First-principles data

When the reaction B-O-H* + SiH3(NiPr2) → B-O-SiH3* + HNiPr2 (next cycle's ligand exchange; following O-H* + BCl3 → O-BCl2* + HCl and then O-BCl2* + H2O → O-BCl(OH)* + HCl and then O-BCl(OH)* + H2O → O-B(OH)2* + HCl; the grafted B is bonded to one O of the surface) on α-cristobalite SiO2(101) with a single-silanol surface concentration of 4.9 × 10¹⁴ cm⁻² (calculated in a cell of 1.63 square nanometers) is calculated with r2SCAN+rVV10 (remark: this method missed its lab check on barriers), the forward barrier from the adsorbed state is 0.23 eV, the energy of the transition state with respect to the infinitely separated reactants is -0.55 eV, the activation barrier for the reverse reaction, starting from the adsorbed products is 0.40 eV and the overall energy barrier including desorption (largest rise from any state to a subsequent one) is 0.40 eV.